1. beta-Ga2O3, complex of carbon replacing oxygen and a vacant oxygen site, charge -2, on the O site with 3 Ga at 1.84 to 1.94 Å and the O site with 4 Ga at 1.87 to 2.07 Å, atom: Ga with 4 O at 1.92 to 2.28 Å and 1 C at 1.93 Å, 1.9 Å from the defect: DFT (r2SCAN) net Bader charge on Ga in the ground state 1.65 e, Bader charge difference Δq of Ga (defective minus pristine crystal) -0.35 e
2. alpha-GaN, complex of arsenic replacing nitrogen and a native gallium interstitial, in the q = +3 charge state: DFT (r2SCAN) Bader charge of one Ga atom 3.0 Å from the defect center (higher value of the 2 types at that distance) 1.58 e, net Bader charge of one nitrogen atom located 3.1 Å from the centre of the defect -1.63 e, net Bader charge of one gallium atom located 3.3 Å from the centre of the defect 1.48 e, mean Bader charge on 2 Ga atoms at 3.6 Å from the defect centre 1.60 e, net Bader charge of one nitrogen atom located 4.5 Å from the centre of the defect -1.59 e
3. monoclinic InGaZnO4 [P2/m], complex of nitrogen replacing oxygen and tin replacing gallium, Ga and Zn ordered in rows, charge 0, on the O site with 2 Ga at 1.88 to 2.15 Å and 2 Zn at 1.97 Å, atom: Ga with 1 N at 1.88 Å and 3 O at 1.90 to 1.91 Å, 1.9 Å from the defect: DFT (r2SCAN) net Bader charge on Ga in the ground state 1.83 e, Bader charge difference Δq of Ga (defective minus pristine crystal) -0.10 e